Calculated properties

1. NbCl5 on hydroxylated α-cristobalite SiO2(101) with 4.9 Q3 silanols per nm², intact molecule, surface coverage 0.61 nm^-2: r2SCAN+rVV10 E_def,surf 0.25 eV, ΔE_def of the adsorbate 0.36 eV, adsorbate-surface interaction energy E_int at the adsorbed geometry -1.69 eV, nonlocal correlation contribution to the adsorption energy (dispersion) -0.42 eV, ZPE change on adsorption 0.02 eV, highest harmonic vibrational frequency of the adsorbate 424 cm⁻¹
2. amorphous Si3N4, surface groups: 4.3 NH2/nm² + 4.3 NH/nm², reaction NH2* + Hthd → thd* + NH3 (Hthd = 2,2,6,6-tetramethyl-3,5-heptanedione (enol)), 2.33 nm² periodic slab, gas held at 10 Pa: transition-state theory on HSE06-D3(BJ)//r2SCAN+rVV10 (remark: r2SCAN+rVV10 missed its lab check on sticking probabilities; a higher saddle may lie on the way; an upper limit; its edge-sharing tetrahedra may be unusually reactive; one patch of a glass that a learned potential made; the slab has a lower form) log10 of the net rate per site in s⁻¹ at 150 °C, ignoring competing reactions -5.0, log10 of the net rate per site in s⁻¹ at 250 °C, ignoring competing reactions -4.5, log10 of the net rate per site in s⁻¹ at 350 °C, ignoring competing reactions -4.1, log10 of the net rate per site in s⁻¹ at 450 °C, ignoring competing reactions -3.8